We ran r²SCAN on the (010) surface of B3SbAs2 in Imm2 (5.2 Å film) and found that its mean distance to the nearest neighbour is 2.101 Å, its distance between the film's outermost nuclei is 3.871 Å and its shortest distance between two atoms is 2.062 Å.
We ran GGA-PBEsol on a cubic Fe3Ge(111) slab in Pm-3m, cubic (8.3 Å film) and found that its mean distance to the nearest neighbour is 2.487 Å, its distance between the film's outermost nuclei is 6.635 Å and its shortest distance between two atoms is 2.472 Å.
When a hexagonal TaW2N3(10-10) slab in P-62c, hexagonal (8.7 Å film) is calculated with GGA-PBE, the mean distance to the nearest neighbour is 2.144 Å, the distance between the film's outermost nuclei is 7.086 Å and the shortest distance between two atoms is 2.087 Å.
We ran LDA on an orthorhombic GeSc2Se2Te2(100) slab in Imm2, orthorhombic (5.6 Å film) and found that its mean distance to the nearest neighbour is 2.585 Å, its distance between the film's outermost nuclei is 3.853 Å and its shortest distance between two atoms is 2.490 Å.
We ran rev-vdW-DF2 on a sheet of alpha-GeSe in Pnma (1 layer) and found that its mean distance to the nearest neighbour is 2.544 Å, its height between the outermost atoms is 2.587 Å, its lattice constant a is 3.954 Å and its lattice constant b is 4.254 Å.
We ran PBE+D3(BJ) on a sheet of orthorhombic Sb2Te3 in Pnma, orthorhombic (1 layer) and found that its mean distance to the nearest neighbour is 2.920 Å, its height between the outermost atoms is 6.589 Å, its lattice constant a is 4.238 Å and its lattice constant b is 10.35 Å.
When the (10-10) surface of hcp Al in P63/mmc (9.8 Å film) is calculated with GGA-PBEsol, the mean distance to the nearest neighbour is 2.808 Å, the distance between the film's outermost nuclei is 8.022 Å and the shortest distance between two atoms is 2.802 Å.
When a half-Heusler MgPtSb(110) slab (4.5 Å film) is calculated with GGA-PBE, the mean distance to the nearest neighbour is 2.598 Å, the distance between the film's outermost nuclei is 2.396 Å and the shortest distance between two atoms is 2.567 Å.
When an orthorhombic Nb2SnS(010) slab in Imm2, orthorhombic (3.5 Å film) is calculated with GGA-PBEsol, the mean distance to the nearest neighbour is 2.535 Å, the distance between the film's outermost nuclei is 5.168 Å and the shortest distance between two atoms is 2.448 Å.
When a monoclinic Pt3Ge(010) slab in C2/m, monoclinic (11.7 Å film) is calculated with GGA-PBEsol, the mean distance to the nearest neighbour is 2.483 Å, the distance between the film's outermost nuclei is 11.10 Å and the shortest distance between two atoms is 2.401 Å.
When the (010) surface of FeCoNi in Imm2 (5.2 Å film) is calculated with LDA, the mean distance to the nearest neighbour is 2.400 Å, the distance between the film's outermost nuclei is 3.453 Å and the shortest distance between two atoms is 2.400 Å.
When the (010) surface of Cd2Hg3Se2Te3 in Cm (9.2 Å film) is calculated with r²SCAN, the mean distance to the nearest neighbour is 2.672 Å, the distance between the film's outermost nuclei is 7.544 Å and the shortest distance between two atoms is 2.598 Å.
When the (010) surface of InGaN2 in Pmc21 (5.9 Å film) is calculated with GGA-PBE, the mean distance to the nearest neighbour is 1.974 Å, the distance between the film's outermost nuclei is 3.791 Å and the shortest distance between two atoms is 1.935 Å.
We ran GGA-PBEsol on the (100) surface of Na3VO4 in I-42m (12.5 Å film) and found that its mean distance to the nearest neighbour is 1.906 Å, its distance between the film's outermost nuclei is 11.69 Å and its shortest distance between two atoms is 1.694 Å.
When a sheet of hexagonal MoSeTe in P6_3mc, hexagonal (4 layers) is calculated with rev-vdW-DF2, the mean distance to the nearest neighbour is 2.610 Å, the height between the outermost atoms is 23.75 Å and the mean spacing of the layers is 6.755 Å.
We ran GGA-PBE on a sheet of Al3BN4 and found that its mean distance to the nearest neighbour is 1.627 Å, its height between the outermost atoms is 0.000 Å, its lattice constant a is 5.969 Å, its mean distance from B to its 3 nearest neighbours is 1.521 Å and its mean distance from Al to its 3 nearest neighbours is 1.797 Å.
When a tetragonal SrSnP(100) slab in P4/nmm, tetragonal (4.3 Å film) is calculated with GGA-PBEsol, the mean distance to the nearest neighbour is 2.587 Å, the distance between the film's outermost nuclei is 2.067 Å and the shortest distance between two atoms is 2.437 Å.
When the (11-20) surface of ZrNbN2 in P-6m2 (6.1 Å film) is calculated with GGA-PBE, the mean distance to the nearest neighbour is 2.101 Å, the distance between the film's outermost nuclei is 4.589 Å and the shortest distance between two atoms is 2.007 Å.
We ran GGA-PBEsol on a β-Co(111) slab (16.0 Å film) and found that its mean distance to the nearest neighbour is 2.419 Å, its distance between the film's outermost nuclei is 13.95 Å and its shortest distance between two atoms is 2.401 Å.
When a trigonal AuCuSnBi(11-20) slab in P3m1, trigonal (6.5 Å film) is calculated with r²SCAN, the mean distance to the nearest neighbour is 2.675 Å, the distance between the film's outermost nuclei is 4.682 Å and the shortest distance between two atoms is 2.607 Å.
We ran GGA-PBE on a hexagonal MgLiP(10-10) slab in P-62m, hexagonal (17.0 Å film) and found that its mean distance to the nearest neighbour is 2.540 Å, its distance between the film's outermost nuclei is 15.43 Å and its shortest distance between two atoms is 2.433 Å.
We ran GGA-PBE on a monoclinic CaSb2(010) slab in P2_1/m, monoclinic (6.4 Å film) and found that its mean distance to the nearest neighbour is 3.092 Å, its distance between the film's outermost nuclei is 4.583 Å and its shortest distance between two atoms is 2.860 Å.
We ran GGA-PBE on a monoclinic ScInS3(010) slab in Cm, monoclinic (7.6 Å film) and found that its mean distance to the nearest neighbour is 2.461 Å, its distance between the film's outermost nuclei is 7.690 Å and its shortest distance between two atoms is 2.360 Å.
When an aragonite-type SrCO3(001) slab (17.0 Å film) is calculated with GGA-PBE, the mean distance to the nearest neighbour is 1.549 Å, the distance between the film's outermost nuclei is 15.54 Å and the shortest distance between two atoms is 1.283 Å.
We ran GGA-PBEsol on a (010) film of Si2N2O (about 8 Å thick, with As for the outermost N) and found that its mean distance to the nearest neighbour is 1.720 Å, its height between the outermost atoms is 8.695 Å and its distance from a replaced site to the nearest atom of the rest of the film is 2.191 Å.
When the (11-20) surface plane of sudburyite (PdSb) (6.1 Å film) is calculated with GGA-PBEsol, the mean distance to the nearest neighbour is 2.645 Å, the distance between the film's outermost nuclei is 4.044 Å and the shortest distance between two atoms is 2.605 Å.
We ran GGA-PBE on a tetragonal ordered Sn0.5Si0.5O2(110) slab in I4_1/amd, tetragonal (7.0 Å film) and found that its mean distance to the nearest neighbour is 1.742 Å, its distance between the film's outermost nuclei is 6.636 Å and its shortest distance between two atoms is 1.644 Å.
We ran GGA-PBEsol on a trigonal WMoC(11-20) slab in P3m1, trigonal (6.1 Å film) and found that its mean distance to the nearest neighbour is 2.061 Å, its distance between the film's outermost nuclei is 4.757 Å and its shortest distance between two atoms is 2.017 Å.
We ran GGA-PBEsol on an orthorhombic Sr2Ge(010) slab in Pnma, orthorhombic (7.7 Å film) and found that its mean distance to the nearest neighbour is 3.044 Å, its distance between the film's outermost nuclei is 6.366 Å and its shortest distance between two atoms is 2.992 Å.
We ran GGA-PBEsol on a rhombohedral BaPb3(0001) slab in R-3m, rhombohedral (5.7 Å film) and found that its mean distance to the nearest neighbour is 3.305 Å, its distance between the film's outermost nuclei is 3.527 Å and its shortest distance between two atoms is 3.181 Å.
When a rhombohedral Pb4SnSe5(010) slab in R-3m, rhombohedral (8.6 Å film) is calculated with GGA-PBEsol, the mean distance to the nearest neighbour is 2.826 Å, the distance between the film's outermost nuclei is 6.347 Å and the shortest distance between two atoms is 2.749 Å.
When a sheet of tetragonal CuI (2 layers) is calculated with r2SCAN+D3(BJ), the mean distance to the nearest neighbour is 2.642 Å, the height between the outermost atoms is 9.838 Å and the mean spacing of the layers is 6.423 Å.